Computed values

RPBE ΔSCF on r2SCAN+rVV10 geometries gives a surface Ta atom (bonded to 5 N, and to N of the adsorbate; 0.5 Å below the adsorbate-free surface's top heavy atom; one of 3 alike) beside intact adsorbed Hf(NMe2)4 on clean cubic TaN(100) in a distorted geometry (0.65 nm⁻² coverage) (remark: its lab check passed, but had no case like this; the thin slab distorts; the surface is metastable, as it has a lower form; the slab is probably too thin, so it may be 0.4 eV off) a Ta 4f7/2 relative binding energy (substrate line set to zero) of -0.14 eV.